Computed values

Compound & Space group & Case & Theory & Remark & Principal component of A(⁶⁷Zn) with the smallest absolute value [MHz] & Intermediate-magnitude principal value of the ⁶⁷Zn hyperfine tensor [MHz] & ⁶⁷Zn principal hyperfine coupling constant (largest in magnitude) [MHz] \\
\hline
wurtzite ZnO & #186 & vacancy on the Zn sublattice, charge +1, spin 3/2, about C3v symmetry, nucleus: Zn with 4 O at 1.94 to 2.00 Å, 2.0 Å from the atom with the most spin, mean of 6 alike & HSE06 & the isotropic part lacks core polarization & -5.43 & -5.92 & -7.49 \\